Calculated properties

Within PBE, TiNb2N3 (Immm) (-2% uniaxial strain along [001]) is found to have a lattice parameter along the a axis of 3.101 Å, a b lattice parameter of 4.371 Å, a c lattice constant of 9.147 Å, a theoretical density of 7.384 g/cm³, an average distance from each atom to its closest neighbor of 2.150 Å and a shortest Nb nearest-neighbour distance of 2.190 Å.
Within PBE+U, F7 Li4 Ni1 (Pmn2_1) is found to have a maximum site-projected spin moment of 2.360 μ_B.
Bi1 Hf2 K1 O6 (P4/mmm) was studied in LDA, where its electron effective mass m* equals 0.42 m_0.
Within PBEsol, Ge3 O8 Sn1 (C2/m) (+1% axial strain along [001] at fixed cross-section) is found to have an electron effective mass m* of 0.22 m_0.
Within PBEsol, Co1 Pd1 (P-6m2) (keeping the CoAg lattice) is found to have a net spin moment of 1.14 μ_B/atom. In the lab, unstrained Co1 Pd1 (Fm-3m) shows a saturation moment per atom of 1.16 μB (extrapolated to 0 K and infinite field, magnetic induction).
Ca1 Cd1 Sn2 (P4/mmm) (under biaxial strain of +1.2% in the (001) plane) was studied in PBE, where its D(E) averaged from about 0.2 eV below to about 0.2 eV above EF equals 0.412 states/eV per atom, its energy difference ΔE with respect to the unstrained lattice equals 1.280 meV/atom and its half-trace of the in-plane stress tensor (compression negative) equals 0.846 GPa.
Within GW (G0W0@PBE), Br2 H1 Mg1 Na1 (Pmmm) (under an applied pressure of 1.5 GPa) is found to have a calculated E_gap of 5.79 eV.
C2 Si1 Ti1 (R3m) was studied in PBE, where its ΔEf equals -0.12 eV per atom.